Simulation summary

* Hg3B2F7 (R-3m, no. 166): r2SCAN+rVV10, from the optical spectrum intraband plasma frequency 2.47 eV
* ordered Hf0.5Ti0.5N (I41/amd, no. 141): r2SCAN, from the optical spectrum intraband plasma frequency 7.35 eV
* SrCdSn (Pnma): r2SCAN, from the optical spectrum intraband plasma frequency 1.65 eV
* SiB6 (R-3m): r2SCAN, from the optical spectrum intraband plasma frequency 3.12 eV